Simulation summary

crystal  symmetry  method  remark  result  lab value
monoclinic Mg3STe2  C2/m  DFT (r2SCAN)  -  calculated density 4.278 g/cc; average nearest-neighbor distance ⟨d_NN⟩ 2.778 Å; unit-cell parameter a 20.95 Å; lattice constant b 4.037 Å; c-axis lattice parameter 7.007 Å; lattice parameter β (conventional cell) 109.4 degrees  -
trigonal Al3InGa4O12  P-3m1  DFT (PBE)  -  calculated density 5.230 g/cc; average nearest-neighbor distance ⟨d_NN⟩ 1.968 Å; unit-cell parameter a 3.186 Å; c-axis lattice parameter 24.08 Å; avg. distance from In to its 6 NNs 2.176 Å; avg. distance from Al to its 6 NNs 2.051 Å  -
cubic Cd4SeS3  P-43m  DFT (PBEsol)  -  calculated density 5.059 g/cc; average nearest-neighbor distance ⟨d_NN⟩ 2.544 Å; unit-cell parameter a 5.897 Å; avg. distance from Se to its 4 NNs 2.615 Å; avg. distance from S to its 4 NNs 2.534 Å  -
rhombohedral Pb2SnSiO6  R-3  DFT (PBEsol)  -  calculated density 9.356 g/cc; average nearest-neighbor distance ⟨d_NN⟩ 2.013 Å; unit-cell parameter a 5.489 Å; c-axis lattice parameter 13.41 Å; avg. distance from Sn to its 6 NNs 2.060 Å; avg. distance from Si to its 6 NNs 1.823 Å  -
orthorhombic NaLiC2  Imm2  DFT (PBE)  -  calculated density 1.444 g/cc; average nearest-neighbor distance ⟨d_NN⟩ 1.822 Å; avg. distance from Li to its 7 NNs 2.630 Å; avg. distance from Na to its 7 NNs 2.579 Å  -
CuAu-ordered Ga2AsP  P-4m2  DFT (PBE)  -  calculated density 4.581 g/cc; average nearest-neighbor distance ⟨d_NN⟩ 2.420 Å; avg. distance from As to its 4 NNs 2.465 Å; avg. distance from P to its 4 NNs 2.405 Å  -
cubic Cs2InAlCl6  Fm-3m  DFT (PBEsol)  -  calculated density 3.472 g/cc; average nearest-neighbor distance ⟨d_NN⟩ 2.682 Å; unit-cell parameter a 10.59 Å; average nearest-neighbor distance for chlorine atoms 2.336 Å  -
orthorhombic PdIrCo6  Pmm2  DFT (PBEsol)  -  calculated density 11.66 g/cc; average nearest-neighbor distance ⟨d_NN⟩ 2.454 Å; avg. distance from Ir to its 12 NNs 2.581 Å; avg. distance from Pd to its 12 NNs 2.590 Å  -
YNbV5Sn6  Cmm2  DFT (r2SCAN)  -  calculated density 7.735 g/cc; average nearest-neighbor distance ⟨d_NN⟩ 2.809 Å; unit-cell parameter a 5.527 Å; lattice constant b 9.611 Å; c-axis lattice parameter 9.286 Å; avg. distance from Nb to its 10 NNs 2.831 Å  -
Mg3Al2Si3N8  Pm  DFT (PBEsol)  -  calculated density 3.166 g/cc; average nearest-neighbor distance ⟨d_NN⟩ 1.813 Å; unit-cell parameter a 5.557 Å; lattice constant b 3.066 Å; c-axis lattice parameter 9.961 Å; lattice parameter β (conventional cell) 92.54 degrees  -
Li2TaNbO6  R3  DFT (PBE)  -  calculated density 5.897 g/cc; average nearest-neighbor distance ⟨d_NN⟩ 1.935 Å; unit-cell parameter a 5.181 Å; c-axis lattice parameter 13.94 Å; avg. distance from Nb to its 3 NNs 1.899 Å; avg. distance from Ta to its 3 NNs 1.903 Å  -
monoclinic In3GaS4  Pm  DFT (PBEsol)  -  calculated density 5.063 g/cc; average nearest-neighbor distance ⟨d_NN⟩ 2.455 Å; unit-cell parameter a 4.419 Å; lattice constant b 3.861 Å; c-axis lattice parameter 10.43 Å; lattice parameter β (conventional cell) 90.33 degrees  -
monoclinic Cd2Mg8S8TeSe  Pm  DFT (PBEsol)  -  calculated density 3.018 g/cc; average nearest-neighbor distance ⟨d_NN⟩ 2.473 Å; unit-cell parameter a 7.083 Å; lattice constant b 4.100 Å; c-axis lattice parameter 16.89 Å; lattice parameter β (conventional cell) 98.04 degrees  -
monoclinic CuGaIBr3  Cm  PBE+D3(BJ)  -  calculated density 5.181 g/cc; average nearest-neighbor distance ⟨d_NN⟩ 2.580 Å; unit-cell parameter a 12.90 Å; lattice constant b 3.871 Å; c-axis lattice parameter 6.542 Å; lattice parameter β (conventional cell) 101.3 degrees  -
rhombohedral InGa3O6  R3  DFT (PBEsol)  -  calculated density 6.705 g/cc; average nearest-neighbor distance ⟨d_NN⟩ 1.954 Å; unit-cell parameter a 5.131 Å; c-axis lattice parameter 13.69 Å; avg. distance from In to its 6 NNs 2.177 Å; avg. distance from Ga to its 6 NNs 2.014 Å  -
SnGeSb4Te8  P2/m  DFT (r2SCAN)  -  calculated density 6.557 g/cc; average nearest-neighbor distance ⟨d_NN⟩ 2.949 Å; c-axis lattice parameter 13.41 Å; lattice parameter β (conventional cell) 101.3 degrees; avg. distance from Ge to its 6 NNs 2.990 Å; avg. distance from Sn to its 6 NNs 3.064 Å  -
cubic Na3LiF4  Pm-3m  DFT (PBE)  -  calculated density 2.623 g/cc; average nearest-neighbor distance ⟨d_NN⟩ 2.291 Å; unit-cell parameter a 4.581 Å; avg. distance from Li to its 6 NNs 2.291 Å; avg. distance from Na to its 6 NNs 2.291 Å  -
Cd2Al3GaSe8  C2  DFT (r2SCAN)  -  calculated density 4.587 g/cc; average nearest-neighbor distance ⟨d_NN⟩ 2.438 Å; unit-cell parameter a 8.236 Å; lattice constant b 10.75 Å; c-axis lattice parameter 8.237 Å; lattice parameter β (conventional cell) 90.00 degrees  -
cubic Al4CoRu3  Im-3m  DFT (PBE)  -  calculated density 7.422 g/cc; average nearest-neighbor distance ⟨d_NN⟩ 2.575 Å; unit-cell parameter a 5.947 Å; avg. distance from Ru to its 8 NNs 2.575 Å; avg. distance from Co to its 8 NNs 2.575 Å  -
monoclinic Ge2Sn4S3Se3  P2/m  DFT (PBEsol)  -  calculated density 5.658 g/cc; average nearest-neighbor distance ⟨d_NN⟩ 2.832 Å; unit-cell parameter a 6.994 Å; lattice constant b 4.035 Å; c-axis lattice parameter 9.912 Å; lattice parameter β (conventional cell) 90.07 degrees  -
cubic Si4GeC3  P-43m  DFT (PBEsol)  -  calculated density 3.640 g/cc; average nearest-neighbor distance ⟨d_NN⟩ 1.991 Å; unit-cell parameter a 4.654 Å; avg. distance from C to its 4 NNs 1.961 Å; avg. distance from Ge to its 4 NNs 2.203 Å  -
rhombohedral K2BiSbO6  R3  DFT (PBE)  -  calculated density 4.924 g/cc; average nearest-neighbor distance ⟨d_NN⟩ 2.171 Å; unit-cell parameter a 5.638 Å; c-axis lattice parameter 18.56 Å; avg. distance from Sb to its 6 NNs 2.041 Å; avg. distance from Bi to its 6 NNs 2.158 Å  -
orthorhombic Cd3F2BrCl3  Fmm2  DFT (PBEsol)  -  calculated density 3.779 g/cc; average nearest-neighbor distance ⟨d_NN⟩ 2.348 Å; unit-cell parameter a 8.453 Å; lattice constant b 10.99 Å; c-axis lattice parameter 10.63 Å; avg. distance from Br to its 3 NNs 2.749 Å  -
rhombohedral Mn3NiTi2O8  R-3m  DFT (PBEsol)  not the ground state  calculated density 4.862 g/cc; average nearest-neighbor distance ⟨d_NN⟩ 1.926 Å; unit-cell parameter a 6.030 Å; c-axis lattice parameter 14.55 Å; avg. distance from Ni to its 6 NNs 2.099 Å; avg. distance from Mn to its 6 NNs 2.115 Å  -
SrPd5  P6/mmm  DFT (PBEsol)  -  calculated density 9.464 g/cc; average nearest-neighbor distance ⟨d_NN⟩ 2.745 Å; unit-cell parameter a 5.366 Å; c-axis lattice parameter 4.360 Å; avg. distance from Pd to its 6 NNs 2.676 Å  density = 9.266 g/cm³ (Cu5Ca type), a = 5.411, c = 4.416 Å (Cu5Ca type, X-ray diffraction)
orthorhombic InGa3P3As  Amm2  DFT (PBE)  -  calculated density 4.453 g/cc; average nearest-neighbor distance ⟨d_NN⟩ 2.437 Å; unit-cell parameter a 4.007 Å; lattice constant b 8.049 Å; c-axis lattice parameter 11.37 Å; avg. distance from In to its 4 NNs 2.548 Å  -
orthorhombic MnCoAlIn  Imma  DFT (PBE)  -  calculated density 7.360 g/cc; average nearest-neighbor distance ⟨d_NN⟩ 2.667 Å; unit-cell parameter a 5.873 Å; lattice constant b 6.700 Å; c-axis lattice parameter 5.864 Å; avg. distance from Al to its 8 NNs 2.667 Å  -
orthorhombic CuPdSn8  C222  DFT (r2SCAN)  -  calculated density 7.729 g/cc; average nearest-neighbor distance ⟨d_NN⟩ 2.781 Å; unit-cell parameter a 6.399 Å; lattice constant b 11.77 Å; c-axis lattice parameter 6.390 Å; avg. distance from Cu to its 8 NNs 2.778 Å  -
In2PN  P-4m2  DFT (PBE)  -  calculated density 5.471 g/cc; average nearest-neighbor distance ⟨d_NN⟩ 2.326 Å; avg. distance from P to its 4 NNs 2.517 Å; avg. distance from N to its 4 NNs 2.263 Å  -
Sn2Ge2TeSe3  Pm  rev-vdW-DF2  -  calculated density 5.851 g/cc; average nearest-neighbor distance ⟨d_NN⟩ 2.710 Å; unit-cell parameter a 4.486 Å; lattice constant b 4.113 Å; c-axis lattice parameter 11.49 Å; lattice parameter β (conventional cell) 90.02 degrees  -
NbWO4  F222  DFT-LDA  -  calculated density 8.641 g/cc; average nearest-neighbor distance ⟨d_NN⟩ 1.978 Å; avg. distance from Nb to its 6 NNs 2.027 Å; avg. distance from W to its 6 NNs 2.016 Å  -
Li4Ag8Zn3Ga  Pm-3m  DFT (PBEsol)  -  calculated density 7.990 g/cc; average nearest-neighbor distance ⟨d_NN⟩ 2.687 Å; unit-cell parameter a 6.218 Å; avg. distance from Ga to its 8 NNs 2.702 Å; avg. distance from Zn to its 8 NNs 2.689 Å  -